First-principles data

Crystal	Symmetry	System	Theory	Result
Sb2SnTe4	R-3m	-1.2% biaxial strain in the (0001) plane	DFT-LDA	lowest zone-center optical phonon frequency (negative if imaginary) 38.47 1/cm
Cu2InMg4	R-3m	-	PET-MAD-S 1.6 (machine-learned potential)	incompressibility 51 GPa